Calculated properties

amorphous InGaZnO4 (a-InGaZnO4), Zn atom (neighbours O at 1.94, 1.97 and 2.06 Å; nearest metal Zn at 3.19 Å; 1.72 Å from the defect) at an O vacancy (charge +2; the missing O was bonded to 3 In and 1 Zn; nearest metals Zn at 1.7 Å, In at 2.2 Å, In at 2.3 Å, Ga at 3.1 Å and Ga at 3.3 Å) / HSE06 ΔSCF on r²SCAN geometries (remark: not checked against measurements; a learned potential made the glass; includes a lasting rearrangement of the glass; without the cell's charged background, about 0.2 eV higher per unit of positive charge) / ΔBE(Zn 2p) relative to the Zn mean in the defect-free film 1.20 eV